formula & system & theory & remark & Ga 2p BE shift vs. mean Ga BE of the defect-free film [eV] \\
\hline
a-InGaZnO4 (low density, 5.53 g/cc) & Ga atom (neighbours O at 1.82, 1.83, 1.85 and 1.87 Å; nearest metal Ga at 2.89 Å), non-defective cell, melt-quench realization 8 & HSE06 ΔSCF on r²SCAN geometries & not checked against measurements; a learned potential made the glass & 0.24 \\